Simulation summary

* isolated slab with 8 metal-atom layers built from bulk ferroelectric Pca21 ZrO$_{2}$ in the (011) orientation, bulk P along [001], NH$_{3}$ surface density of 3 per 38 Å² on each of the two faces: r²SCAN+rVV10 (remark: not checked against measurements; it may have no barrier to the lower form; only metastable) effective coordination number CN_eff for cation plane 7, starting from the surface with positive polarization charge 6.6, effective coordination number CN_eff for cation plane 8, starting from the surface with positive polarization charge 6.7